First-principles data

crystal, symmetry, theory, calculated density [g/cm^3], ΔE vs. competing phases [meV atom⁻¹], atomization energy per atom [eV per atom], electronic density of states at the Fermi level N(EF) [per eV per atom]
N2SiTi4, Cmcm, DFT-r2SCAN, 4.86, 49, 6.14, 0.51
Ca4O5Sc2, P-3m1, DFT-r2SCAN, 3.46, 132, 5.58, 0.31